Calculations on CsBe4P3 (space group P4/mmm) (+2% uniaxial strain along [100], other dimensions held) with DFT-PBEsol (remark: without LO-TO splitting) yield a highest optical phonon frequency at Γ of 600 cm^-1.